Computed values

Crystal & Space group & System & Method & Remark & Result \\
\hline
CH3CH2CH2CH3* → CH3CH2CH2CH2* + H* step on a θ-CuAl2(101) slab with mixed Al/Cu termination & - & - & r2SCAN+rVV10//rev-vdW-DF2 & not checked against measurements & reaction energy for separately adsorbed reactants and products -0.05 eV \\
fluorinated rutile TiO2(110), with 5.2 terminal F and 5.2 bridging F per nm² & - & band of the symmetric Ti-F stretch of F bonded to two Ti (mixed with the motion of the slab's own bonds; 6 modes per cell), 1.1 nm² cell & PBEsol & one of several forms of this termination & mean internuclear distance r of the bonds taking part in the stretch 1.974 Å \\
hydroxylated monoclinic HfO2(001), with 7.6 bridging OH per nm² & - & surface Hf atom (bonded to 6 O, and to O of the adsorbate; 1.0 Å below the adsorbate-free surface's top heavy atom) beside the adsorbed product of the step O-H* + O-MoO2Cl* → (O)2MoO2* + HCl (earlier: MoO2Cl2 binds at O-H and loses Cl as HCl), coverage 0.95 per nm² & r2SCAN+rVV10 & the product may have lower forms & Hf-O bond length (min) 1.97 Å; distance from Hf to its farthest bonded O neighbor 2.29 Å; interatomic distance of the Hf-O bond (substrate to adsorbate) 2.17 Å \\
clean GaN(10-10) surface & - & ordered monolayer of the carboxylic acid C12H24O3 (R-COOH → RCOO* + H*, R = 11-hydroxyundecyl, H* on a surface anion), 3.04 molecules per nm², 1 per cell & rev-vdW-DF2 & this kind of calculation missed its lab check; such tilts were far too large & cant angle of the chains from the surface normal 55 deg \\
orthorhombic-phase (100) Hf0.5Zr0.5O2 on top of a-SiO2 & - & Si atom (bonded to 4 O at 1.58 to 1.69 Å; 2.7 Å from the defect's centre; 1.0 Å into the amorphous SiO2 from the interface) at an O vacancy with added H (charge +1; 0.4 Å into the orthorhombic Hf0.5Zr0.5O2 from the interface) in a stack & HSE06 ΔSCF & atoms' shifts narrowly missed their lab check; one small model of the interface; the alloy is an ordered stand-in; includes a wider rearrangement of the stack; the frozen core made Si's shifts 12% too large in test molecules & EB(Si 2p, with defect) − EB(Si 2p, same atom without defect) 0.57 eV \\
sandwich of non-crystalline Al2O3 between tungsten (110) slabs enriched in oxygen by 6.2 atoms per nm² & - & added O atom (bonded to 3 W at 2.06 to 2.17 Å and 1 Al at 2.17 Å; 1.4 Å outside the electrode's outer plane) at interstitial O (1.4 Å outside the electrode's outer plane) in a stack & LAK ΔSCF on r2SCAN geometries & atoms' shifts narrowly missed their lab check; one small model of the interface; the stack has a lower, rebuilt form; the shift's zero is unsure by a few tenths of an eV & ΔBE(O 1s) vs. the defect-free a-Al2O3 average at 3–5.5 Å from the metal -1.49 eV \\
In-Zn-O in the amorphous phase (In:Zn at. ratio 1:1) & - & O atom (bonded to 1 In and 3 Zn; 3.20 Å from the defect) at an O vacancy holding two H (charge +2; as one H on metal and a hydroxyl; the missing O was bonded to 3 In and 1 Zn; nearest metals Zn at 1.8 Å, In at 2.2 Å, In at 2.3 Å, In at 2.8 Å and In at 3.0 Å) & r2SCAN & not checked against measurements; a learned potential made the glass; without the cell's charged background, about 0.2 eV higher per unit of positive charge; with the core hole its sign may differ & initial-state ΔBE(O 1s) vs. the O mean in the defect-free film 0.85 eV; initial-state contribution to the O 1s binding energy shift, referenced to the same atom with no defect present 0.11 eV \\
the transition state in the aqueous cleavage of the Ta-O bond of TaO(OH)2-OTaO(OH)2 (a cluster model of Ta2O5) by water & - & 3 further explicit waters, in pure water, hydrolysis; at this point: Ta-O breaks and H transfer & ωB97M-V/SMD//B3LYP-D4 & - & Ta(central)–O(leaving) Wiberg index 0.09; IAO net charge q(Ta) of the central atom 1.92 e; IAO charge on the leaving O -0.81 e \\
4H-SiC & - & point defect Rh_Si, 4H polytype, charge -1, spin 1, on the hexagonal site of Si, about Cs symmetry, nucleus: Si with 4 C at 1.84 to 1.90 Å, 3.1 Å from the atom with the most spin, mean of 2 alike & r2SCAN on HSE06 geometries & the ground state is unsure; the isotropic part lacks core polarization & ²⁹Si Fermi contact term -11.8 MHz; A_dip(²⁹Si) (A∥ = A_iso + 2A_dip) -0.61 MHz \\
amorphous In-Zn oxide (In:Zn = 1:2) & - & O atom (neighbours Zn at 1.99 Å (which has 4 O), Zn at 2.01 Å (4 O), Zn at 2.01 Å (4 O), In at 2.08 Å (4 O); 2.63 Å from the defect) at an O vacancy (charge 0; the missing O was bonded to 2 In and 1 Zn; nearest metals In at 1.6 Å, Zn at 1.6 Å, In at 2.1 Å, Zn at 2.9 Å and Zn at 3.2 Å) & r2SCAN & such values missed their lab check; a learned potential made the glass & ¹⁷O NMR quadrupolar coupling parameter C_Q 2.26 MHz; ηQ 0.74 \\
CC(O)O(a) → CO2(a) + C(a) on Ru(10-15) precovered with 14.8 × 10¹⁴ O atoms/cm² & - & 1.35 nm² cell & rev-vdW-DF2 & not checked against measurements; the layer rearranges into a higher form than its reference, and a lower one may exist; the surface itself rearranges; the search may have missed a lower arrangement of the layer & reaction energy for separately adsorbed reactants and products -1.50 eV \\
gas-phase protolysis Cu(P(CH3)3)(acac) + CH3OH → Cu(P(CH3)3)(CH3O) + Hacac & - & Hacac: acetylacetone (enol), acac: acetylacetonate & ωB97X-D3(BJ) & - & Cu–O bond distance (reacting bond, first reactant) 1.99 Å; first-reactant Mayer bond order for the Cu–O bond that undergoes reaction 0.83; atomic charge of Cu in the first reactant from Hirshfeld population analysis 0.29 e; length of the hydrogen–oxygen bond that reacts in the second reactant 0.96 Å; H–O Mayer bond order in the second reactant (reacting bond) 0.98 \\
SiO2/4H-SiC(1-100) interface & - & Si atom (bonded to 3 C at 1.94 to 1.96 Å; 0.0 Å from the defect's centre; 0.2 Å into the 4H-SiC from the interface) at a Si dangling bond (backed by three C) (charge -1; 0.2 Å into the 4H-SiC from the interface) in a stack & r2SCAN ΔSCF on HSE06 geometries & atoms' shifts narrowly missed their lab check; one small model of the interface; the frozen core made Si's shifts 12% too large in test molecules & EB(Si 2p, with defect) − EB(Si 2p, same atom without defect) -2.09 eV \\
fragmentation SiCl3N(CH3)2(a) → N(CH3)2(a) + SiCl3(a) on (210)-oriented HfSi with silicon termination (axis convention b < c < a) & - & - & harmonic transition-state theory on RPBE//rev-vdW-DF2 & only an estimate, as no saddle converged; further bonds break past the saddle & base-10 logarithm of the per-site reverse rate constant in s⁻¹ at 300 °C and unit coverages -3.3; log10 of the reactive sticking coefficient at 300 °C -13.0 \\
In-Zn-O in the amorphous phase (In:Zn at. ratio 1:3) & - & O atom (bonded to 1 In and 3 Zn; 3.57 Å from the defect) at interstitial H (charge -1; as a hydroxyl; nearest metals Zn at 2.4 Å, Zn at 2.9 Å, In at 2.9 Å, Zn at 2.9 Å and In at 3.0 Å) & r2SCAN & such values missed their lab check; a learned potential made the glass; it may ionize in a larger cell; metals trap two of the electrons, and in HSE06 such forms are almost never as stable as charge +1; includes a lasting rearrangement of the glass & ¹⁷O NMR quadrupolar coupling parameter C_Q -1.70 MHz; ηQ 0.65 \\
first intermediate in the aqueous cleavage of the Si-O bond of Si(OH)F2-OH by HF with H3PO4 & - & 3 further explicit waters, etchant at 1 mol/L, its parts already together, associative path; at this point: adduct & B3LYP-D4/C-PCM & - & d(Si–O) for the bond to the leaving group 1.679 Å \\
ZnF2(110) & - & top Zn atom (originally bonded to 5 F) carrying 1 acnac (the surface has 1 F fewer; acnac = 4-iminopent-2-en-2-olate), 1.65 nm² cell & r2SCAN+rVV10 & - & Bader net atomic charge (NAC) of Zn 1.47 e; total ligand charge from Bader analysis -0.56 e; outward displacement Δz of the zinc atom 0.20 Å; shortest zinc–surface bond length 2.05 Å; remaining back-bond count of the Zn atom to the surface 5 \\
zinc-blende GaP & - & point defect Au_Ga, charge -1, spin 1/2, about Cs symmetry, nucleus: Ga with 4 P at 2.32 to 2.37 Å, 5.95 Å from the atom with the most spin & PBEsol on HSE06 geometries & the isotropic part lacks core polarization & A_iso(⁶⁹Ga) 32.7 MHz; Ga-69 dipolar hyperfine constant A_dip (A∥ = A_iso + 2A_dip) 3.79 MHz \\
reaction V(NCO)4(g) + e⁻ → V(NCO)3⁺(g) + NCO(g) + 2e⁻ & - & - & ωB97M-V//ωB97X-D3(BJ) & not checked against measurements & 0 K thermochemical threshold energy 11.79 eV \\
bixbyite In2O3 & - & (V_In–V_O) defect complex, on the In site with 6 O neighbours at a mean 2.19 Å, net spin 1 μB at charge +2 and 0 μB at charge +1 & r2SCAN + one-dimensional multiphonon theory with HSE06 coupling & one charge is never the lowest (negative U); a lower electronic state was found; other routes probably dominate; such values missed their lab check badly, and real capture can be far faster & direct nonradiative multiphonon electron capture cross section at room temperature, initial charge state +2 2.9e-17 cm² \\
Ir1 Si1 & Pnma & point defect Ca_Si & RPBE on r2SCAN geometries & not checked against measurements; may not be converged with the cell's size & defect formation energy of dissolved Ca, chemical potentials fixed by bulk Ca and bulk Si 2.75 eV \\
SiH3CH3* → SiH2CH3* + H* on Si-terminated C54-TiSi2(111) with 5.9 I/nm² preadsorbed & - & 1.36 nm² cell & r2SCAN+rVV10//rev-vdW-DF2 & the same calculation in rev-vdW-DF2 missed its lab check on clean surfaces' barriers; the layer has a lower arrangement that the search missed; the layer rearranges into a higher form than its reference, and a lower one may exist; it binds differently on the clean surface; the clean surface's value is doubtful & transition-state energy relative to that on the clean surface, both referenced to the gas phase 0.88 eV \\
3R-MoS2 & - & point defect Ir_Mo & r2SCAN+rVV10 & this charge state isn't settled & d_min(Ir–S), q = -1 2.29 Å; off-centre displacement of the Ir atom at charge -1 0.58 Å \\
reaction Ni(EtCp)2* → Ni(cyclo[C(CHCH3)CHCHCHCH])(EtCp)* + H* on Ni/Si-terminated NiSi(111) precovered with 7.8 Ni per nm² & - & 1.54 nm² cell & harmonic transition-state theory on r2SCAN+rVV10//rev-vdW-DF2 & the same calculation in rev-vdW-DF2 missed its lab check on clean surfaces' barriers; an adsorbate's ring lies on the surface, and has nearly left its metal; may be too fast, as any rise to the separated fragments isn't counted & log10 of the forward rate constant in s⁻¹ at 200 °C 3.5; log10 of the forward rate constant in s⁻¹ at 300 °C 5.3; log10 of the forward rate constant in s⁻¹ at 400 °C 6.5 \\
a-InGaZnO (In:Ga:Zn = 1:3:6) & - & O atom (bonded to 1 Ga and 3 Zn at 1.86 to 2.07 Å), defect-free, quenched sample 6 & HSE06 on r2SCAN geometries & such values missed their lab check; a learned potential made the glass & ¹⁷O NMR quadrupolar coupling parameter C_Q -2.35 MHz \\
Fe solute at the Σ3 (112)[1-10] STGB in fcc Cu & - & one solute atom per 0.63 nm² & PBEsol & the same calculation in r2SCAN missed its lab check & solute binding energy at the most stable site relative to a substitutional site in bulk Cu, negative if bound 0.01 eV \\
α-Al2O3 & R-3c & Cl on O's site next to Zn on Al's site, charge +1, spin 1/2, about C1 symmetry, nucleus: Al with 6 O at 1.85 to 1.96 Å, 1.96 Å from the atom with the most spin & HSE06 & - & ²⁷Al nuclear quadrupole coupling constant (NQCC) 4.62 MHz; quadrupolar asymmetry parameter ηQ 0.74; site spin magnetisation (Voronoi-cell integration) -0.005 electrons; site-projected net spin of s character (PAW sphere) -0.002 electrons; p-orbital spin population in the atom's PAW sphere -0.003 electrons; Nd↑ − Nd↓ in the atom's PAW sphere -0.001 electrons \\
SiH2I2* → SiHI2* + H* on Si-terminated TaSi2(10-12) with 11.8 Si/nm² preadsorbed & - & 1.53 nm² cell & harmonic transition-state theory on rev-vdW-DF2 & this method missed its lab check on clean surfaces' barriers & log10 of the forward rate constant in s⁻¹ at 200 °C 8.1; log10 of the forward rate constant in s⁻¹ at 300 °C 8.8; log10 of the forward rate constant in s⁻¹ at 400 °C 9.3; base-10 logarithm of the per-site reverse rate constant in s⁻¹ at 300 °C and unit coverages -0.8; log10 of the reactive sticking coefficient at 300 °C -2.2 \\
aqueous cleavage of the B-N bond of B(OH)2-NHBH2 (a cluster model of boron nitride) by water & - & 3 further explicit waters, in pure water, associative path & r2SCAN-D4/SMD//B3LYP-D4 & this method missed its lab check; in ωB97M-V/SMD it lies below a neighboring minimum, so is no barrier from that side & ΔG(separated reactants → B-N cleavage TS3) at 25 °C 61.0 kJ mol⁻¹ \\
C & Fd-3m & (N_C–Si_C) defect complex, charge 0, spin 1/2, about Cs symmetry, nucleus: N with 2 C at 1.44 Å and 1 Si at 1.65 Å, part of the defect, 2.04 Å from the atom with the most spin & r2SCAN on HSE06 geometries & - & site spin magnetisation (Voronoi-cell integration) 0.173 electrons \\
cubic Sc2O3 & Ia-3 & point defect H_i, charge -1, C3 symmetry & r2SCAN & - & average H–Sc bond length (3 bonds of the defect H, 80-site supercell, single k-point) 2.086 Å; net integrated spin magnetization 0 μB \\
clean RuAl(110) & - & surface Ru atom (bonded to H, 6 Al and 4 Ru; level with the adsorbate-free surface's top heavy atom) beside intact adsorbed dicobalt hexacarbonyl tert-butylacetylene, coverage 1.00 per nm² & r2SCAN ΔSCF on r2SCAN+rVV10 geometries & its lab check passed, but had no case like this; partly dissociated, with a bond stretched by over 18%; its calibration, in a metal, may not carry over; at best metastable, as a reacted form is lower & Ru 3d5/2 core-level binding energy (CLBE, Fermi-level reference, aligned to one measured peak) 278.58 eV \\